{"formula": "SrPd2As2", "sg": "P2/m", "case": "platinum replacing palladium, 1 in 12", "xc": "r²SCAN", "substitution energy E_sub [eV]": 0.17}
{"formula": "InTe", "sg": "P63/mmc", "case": "cadmium replacing indium, 1 in 16", "xc": "MACE-MPA-0+D3(BJ) (machine-learned potential)", "substitution energy E_sub [eV]": 0.32}
{"formula": "Ga3As2Sb", "sg": "I-4m2", "case": "Zn substituting for Ga (next to 4 As), 1 in 15", "xc": "PBE+D3(BJ)", "substitution energy E_sub [eV]": 0.49}
{"formula": "TaBGe2", "sg": "P3m1", "case": "gallium replacing germanium (7-fold site), 1 in 18", "xc": "WC", "remark": "doubtful: it includes the strain energy of another functional's geometry", "substitution energy E_sub [eV]": 0.32}
{"formula": "CdSiN2", "sg": "R3m", "case": "silver replacing cadmium, 1 in 7", "xc": "GGA-PBE", "substitution energy E_sub [eV]": 0.99}
{"formula": "HCdOCl", "sg": "P63mc", "case": "bromine replacing chlorine, 1 in 8", "xc": "r²SCAN", "substitution energy E_sub [eV]": 0.39}
{"formula": "ZrCo2", "sg": "Fd-3m", "case": "niobium replacing zirconium, 1 in 8", "xc": "PET-OMAD-S (machine-learned potential)", "substitution energy E_sub [eV]": 0.56}
{"formula": "GaAl5P4Sb2", "sg": "P1", "case": "S substituting for Sb (next to 4 Al), 1 in 4", "xc": "GGA-PBEsol", "remark": "doubtful", "substitution energy E_sub [eV]": -1.14}
{"formula": "BiTaN2S", "sg": "P-6m2", "case": "lead replacing bismuth, 1 in 6", "xc": "LAK", "remark": "doubtful: it includes the strain energy of another functional's geometry", "substitution energy E_sub [eV]": -0.28}
{"formula": "Nb2CN", "sg": "R-3m", "case": "zirconium replacing niobium, 1 in 14", "xc": "DFT-LDA", "substitution energy E_sub [eV]": -1.17}
{"formula": "Mg6S5Se", "sg": "P3m1", "case": "arsenic replacing selenium, 1 in 4", "xc": "PET-OMat-S (machine-learned potential)", "substitution energy E_sub [eV]": 2.71}
{"formula": "MgCd2Se3", "sg": "P21", "case": "Cu substituting for Mg, 1 in 4", "xc": "r²SCAN", "substitution energy E_sub [eV]": 3.23}
{"formula": "ZrHg3", "sg": "Pm-3m", "case": "tin replacing zirconium, 1 in 8", "xc": "GGA-PBEsol", "substitution energy E_sub [eV]": 1.07}
{"formula": "ordered Sc0.5In0.25Al0.25N", "sg": "C2/m", "case": "zinc replacing aluminum, 1 in 4", "xc": "SevenNet-0 (machine-learned potential)", "substitution energy E_sub [eV]": 2.40}
{"formula": "LiPt3CdZn3", "sg": "P-4m2", "case": "silver replacing lithium, 1 in 4", "xc": "PET-OMat-S (machine-learned potential)", "substitution energy E_sub [eV]": 1.28}
{"formula": "ordered In0.5Ga0.5P0.5As0.5", "sg": "P3m1", "case": "germanium replacing gallium (next to 4 As), 1 in 9", "xc": "GGA-PBE", "remark": "doubtful: it includes the strain energy of another functional's geometry", "substitution energy E_sub [eV]": 1.18}
{"formula": "TaRuSb", "sg": "F-43m", "case": "tungsten replacing tantalum, 1 in 8", "xc": "GGA-PBE", "remark": "doubtful: it includes the strain energy of another functional's geometry", "substitution energy E_sub [eV]": 1.90}
{"formula": "TaWSe4", "case": "antimony replacing tantalum in a sheet, 1 in 6", "xc": "MACE-MPA-0 (machine-learned potential)", "substitution energy E_sub [eV]": 3.61}
{"formula": "S", "sg": "P3121", "case": "substitutional bismuth impurity, 1 in 27", "xc": "r2SCAN+D4", "remark": "doubtful: it includes the strain energy of another functional's geometry", "substitution energy E_sub [eV]": 0.37}
{"formula": "PtSeTe", "sg": "P3m1", "case": "arsenic replacing selenium, 1 in 9", "xc": "MACE-MPA-0 (machine-learned potential)", "remark": "doubtful: it includes the strain energy of another functional's geometry", "substitution energy E_sub [eV]": 0.20}
{"formula": "ordered Mg0.5Hg0.5S", "sg": "R3m", "case": "phosphorus replacing sulfur (next to 1 Hg and 3 Mg), 1 in 14", "xc": "PET-OMat-S (machine-learned potential)", "substitution energy E_sub [eV]": 2.43}
{"formula": "γ-GaSe", "case": "bismuth replacing selenium (site 1 of 2), under +2% of biaxial strain in the (0001) plane, 1 in 14", "xc": "vdW-DF", "remark": "doubtful: it includes the strain energy of another functional's geometry", "substitution energy E_sub [eV]": 2.36}
{"formula": "ordered Sn0.5Ge0.5", "sg": "P3m1", "case": "lead replacing tin, 1 in 18", "xc": "LAK", "remark": "doubtful: it includes the strain energy of another functional's geometry", "substitution energy E_sub [eV]": 0.42}
{"formula": "Au4In7Sn", "sg": "P-43m", "case": "lead replacing indium (site 1 of 3), 1 in 14", "xc": "GGA-PBE", "remark": "doubtful", "substitution energy E_sub [eV]": 0.41}
{"formula": "ordered W0.25Mo0.75N", "sg": "P-3m1", "case": "titanium replacing tungsten, 1 in 4", "xc": "PET-MAD-S 1.6 (machine-learned potential)", "substitution energy E_sub [eV]": -3.39}
{"formula": "trigonal Se", "sg": "P3221", "case": "substitutional chlorine impurity, 1 in 27", "xc": "DFT-LDA", "remark": "doubtful: it includes the strain energy of another functional's geometry", "substitution energy E_sub [eV]": 0.02}
{"formula": "HfO2", "sg": "P42/nmc", "case": "zirconium replacing hafnium, 1 in 8", "xc": "MACE-MPA-0 (machine-learned potential)", "substitution energy E_sub [eV]": 0.60}
{"formula": "NbMoS2Se2", "sg": "P-6m2", "case": "antimony replacing molybdenum, 1 in 4", "xc": "optB88-vdW", "remark": "doubtful: it includes the strain energy of another functional's geometry", "substitution energy E_sub [eV]": 4.48}
{"formula": "Zr2Ge2PCl", "sg": "P4mm", "case": "arsenic replacing germanium, 1 in 8", "xc": "revPBE", "remark": "doubtful: it includes the strain energy of another functional's geometry", "substitution energy E_sub [eV]": -0.03}
{"formula": "CsRbO6Cl2", "sg": "R3m", "case": "I substituting for Cl (site 2 of 2), 1 in 6", "xc": "GGA-PBEsol", "remark": "doubtful: it includes the strain energy of another functional's geometry", "substitution energy E_sub [eV]": -0.16}
{"formula": "SnSiO4", "sg": "P-421m", "case": "Ga substituting for Sn, 1 in 4", "xc": "PET-OMat-S (machine-learned potential)", "substitution energy E_sub [eV]": 0.65}
{"formula": "HfZrNbN3", "sg": "C2", "case": "oxygen replacing nitrogen (site 1 of 3), 1 in 15", "xc": "MACE-MPA-0 (machine-learned potential)", "substitution energy E_sub [eV]": -1.56}